DFT results

Q: What does HSE06 hybrid DFT give for beta-sodium azide?
A: The computed electronic band gap is 5.48 eV.

Task: estimate the HISS result for CaPd2NiGa4 (space group R-3m).
Answer: computed electronic band gap 0.00 eV

Task: estimate the HISS result for BaAgZn2(11-20) surface (space group R3m) (9.0 Å film).
Answer: computed electronic band gap 0.00 eV

Q: What does DFT-LDA give for a thin (001)-oriented layer of CaCo4Sn6 (about 9 Å thick (on the ordered crystal's own axes), with Ge for the outermost Sn) (remark: doubtful: the gap is so narrow that the bands may be crossed or inverted)?
A: The computed electronic band gap is 0.12 eV.

Task: estimate the HSE06 hybrid DFT result for a thin (110)-oriented layer of BaY2Ag3 (about 8 Å thick (on the ordered crystal's own axes)).
Answer: computed electronic band gap 0.00 eV

Task: estimate the HSE06 hybrid DFT result for V5GaGe2(101) surface (space group I4/mcm) (4.3 Å film).
Answer: computed electronic band gap 0.00 eV

Task: estimate the HSE06 hybrid DFT result for Ti3Pd3GeSi2 (space group Imm2).
Answer: computed electronic band gap 1.08 eV

Task: estimate the HSE12 result for SnGeAs4Te8 (space group C2/m).
Answer: computed electronic band gap 0.49 eV

Task: estimate the r2SCAN meta-GGA result for Cu7Al6 (space group R-3m).
Answer: computed electronic band gap 0.00 eV

Task: estimate the HISS result for CsNaTe(100) surface (space group P4/nmm) (5.2 Å film).
Answer: computed electronic band gap 2.55 eV

Q: What does MS0 give for BaSrIrO4 (space group Cmcm)?
A: The computed electronic band gap is 0.00 eV.

Q: What does vdW-DF-cx give for LuBiO2(11-20) surface (space group R-3m) (6.8 Å film)?
A: The computed electronic band gap is 0.00 eV.